an O vacancy with 2 N in place of 2 O beside it near the interface of amorphous HfO2 on amorphous InGa3Zn2O8, 0.7 Å into the amorphous InGa3Zn2O8 from interface 1 by HSE (remark: one site in one model; the glass itself may hold the carrier; the defect moves or rebonds away from this site; includes a wider rearrangement of the stack; this method missed its lab check) → ε(+3/+2) − E_VBM, a-InGa₃Zn₂O₈ 2.27 eV, ε(+3/0) − E_VBM, a-InGa₃Zn₂O₈ 2.27 eV, ε(+2/0) − E_VBM, a-InGa₃Zn₂O₈ 2.28 eV
Cu₂O(100) with a bridging OH density of 5.6 nm⁻², as a model of the native oxide on Cu, reaction C6H6N* + H2O → aniline + OH* at a full inhibitor layer of aniline (bound by aniline + OH* → C6H6N* + H2O; 4.2 per nm²), 1.43 nm² cell, gas at 10 Pa by transition-state theory on optB88-vdW//r²SCAN+rVV10 (remark: r2SCAN+rVV10 missed its lab check on layers' densities and losses; a higher saddle may lie on the way; an unconfirmed saddle; the top comes before the co-reactant splits; with estimated vibrations) → Arrhenius activation energy referenced to the adsorbed state at 250 °C 1.33 eV, decadic logarithm of the rate coefficient in s⁻¹ for reaction out of the adsorbed state at 250 °C 1.9, decadic logarithm of the reaction probability per incident molecule at 250 °C -11.0
aqueous conversion of [Ce(C6H5O7)(H2O)6] (capped square antiprismatic, doublet, ligand bound by 1 alcohol OH and 2 carboxyl O, protonated at coordinated alcohol O) to [Ce(C6H5O7)(H2O)5] (dodecahedral, doublet, ligand bound by 1 alcohol OH and 2 carboxyl O, protonated at coordinated alcohol O), balanced by liquid water; ligand, in any protonation state: citrate by LC-ωPBE-D3(BJ)/SMD//B3LYP-D4 with no outer waters (remark: not checked against measurements) → standard ΔG at 25 °C -10.1 kJ/mol
AlH(CH₃)Cl* fragmentation step giving AlHCl* + CH₃* on an Al₃Sc(111) slab with an Al/Sc mixed termination by harmonic transition-state theory on RPBE//rev-vdW-DF2 → log10 of the forward rate coefficient in s⁻¹ at 200 °C 4.5, log10 of the forward rate coefficient in s⁻¹ at 300 °C 5.9, log10 of the forward rate coefficient in s⁻¹ at 400 °C 6.9, 300 °C reverse rate constant per site at unit coverages, log10(k/s⁻¹) 7.8, log10 of the reactive sticking coefficient at 300 °C -2.9